We ran r2SCAN meta-GGA on Al occupying Mo sites at the (211) twin boundary of C11b MoSi2 (X_Mo substitutional at the GB, distance to GB plane 1.6 Å, one X atom per 0.85 nm²) (remark: not checked against measurements) and found that its segregation energy from substitutional solution in the MoSi2 bulk (negative when the solute is bound) is -1.69 eV.